Crystal & Method & Computed bandgap [eV] \\
\hline
hexagonal Laves phase HfFe$_2$ & r2SCAN & 0.00 \\